r2SCAN+rVV10 run on bixbyite-structure In₂O₃(111) fluorinated to 3.4 F per nm², ligand transfer F* + Si(CH3)3(NMe2) → NMe2* + SiF(CH3)3, which hands NMe2 to a top In atom (originally bonded to 3 O and 3 F), surface area of 1.78 nm² per cell finished: N-In distance at the transition state (a bond that the reaction forms) = 2.27 Å, Si-F distance at the transition state (a bond that the reaction forms) = 1.83 Å, Si-N distance at the transition state (a bond that the reaction breaks) = 2.14 Å, F-In distance at the transition state (a bond that the reaction breaks) = 2.98 Å, lower bound on the transition state's imaginary frequency = 46 cm-1